Crystal & Case & Theory & Remark & Result \\
\hline
dried amorphous SiO2, with strained, exposed Si and 1.4 free OH per nm² & Si atom (bonded to 3 C and N) of intact adsorbed SiMe3(NMe2), coverage 0.69 per nm² & r2SCAN+rVV10 & one small patch, and a learned potential made the glass; the surface is metastable, as it has a lower form & shortest bond length Si-C 1.85 Å; longest bond length Si-C 1.87 Å; bond length Si-N 1.87 Å; height above the adsorbate-free surface's top heavy atom 1.4 Å \\
pristine molybdenum (110) substrate & Si atom (bonded to 3 C and Cl) of intact adsorbed SiMe3Cl, at a coverage of 0.89/nm² & r2SCAN+rVV10 & at best metastable, as a reacted form is lower & shortest bond length Si-C 1.85 Å; longest bond length Si-C 1.86 Å; bond length Si-Cl 2.14 Å; height above the adsorbate-free surface's top heavy atom 4.0 Å \\